Calculated properties

* orthorhombic AuCuMg₄Sr₂ [Amm2, orthorhombic], (1+1) SL: r2SCAN mean interatomic distance between copper and its 9 nearest neighbouring atoms 2.951 Å
* monoclinic CoCuTiW [Pm, monoclinic]: PBEsol mean interatomic distance between copper and its 9 nearest neighbouring atoms 2.554 Å